First-principles data

Ca(Al)-Si(Al) in wurtzite aluminium nitride (charge +1, spin 1/2, about C1 symmetry, nucleus: Al with 4 N at 1.86 to 1.94 Å, 1.94 Å from the atom with the most spin) was studied in hybrid DFT (HSE06), where its quadrupole coupling eQVzz/h of ²⁷Al equals 9.24 MHz, its field-gradient asymmetry η equals 0.33, its net spin on the atom (in its Voronoi cell) equals -0.001 electrons, its net s spin on the atom (in its PAW sphere) equals -0.002 electrons, its net p spin on the atom (in its PAW sphere) equals -0.005 electrons and its net d spin on the atom (in its PAW sphere) equals 0.003 electrons. Within r2SCAN on HSE06 geometries, C(Al)-Hf(Al) in alpha-aluminum(III) oxide (charge +1, spin 1/2, about C3 symmetry, nucleus: Al with 6 O at 1.84 to 1.96 Å, 2.95 Å from the atom with the most spin, mean of 3 alike) (remark: this charge is never the stable one) is found to have a quadrupole coupling eQVzz/h of ²⁷Al of 5.23 MHz and a net spin on the atom (in its Voronoi cell) of 0.003 electrons.